Simulation summary

compound & symmetry & theory & remark & mixing enthalpy with respect to P3m1 AlB$_{2}$NSb$_{2}$ and P3m1 InB$_{2}$NSb$_{2}$ [meV/atom] \\
\hline
AlInB4N2Sb4 & Cm & vdW-DF3-opt1 & doubtful: it includes the strain energy of another functional's geometry & -14.72 \\